Computed values

At the r²SCAN level, CuNiRhZr in Pmmm ([001] axis strained uniaxially by +4.5%) (remark: without LO-TO splitting) shows an ω$_{max}$(Γ) of 226 1/cm.